DFT results

DFT (PBE) gives a free-standing 2D crystal of MoNbS4 (space group Cm) (1-layer-thick film) a density of states within about 0.2 eV of the Fermi level of 0.486 states/eV per atom.

PET-OMat-S (machine-learned potential) predicts that a Pb_{In} center (next to 9 In and 3 Sn) in Sn2In3Ag3 (space group P3m1) (1/12 substitution) has a substitution energy of 0.03 eV.